{"compound": "Ag3GeF9", "space_group": "C2/c", "method": "r2SCAN shifted to the HSE06 gap", "direct absorption coefficient at 589 nm [per μm]": 20}
{"compound": "ZrGeTe4", "space_group": "Cmc21", "system": "interstitial H", "method": "DFT-HSE06", "(+/-) defect level above the top of the valence band [eV]": 0.21, "(+/-) defect level below the bottom of the conduction band [eV]": 0.53}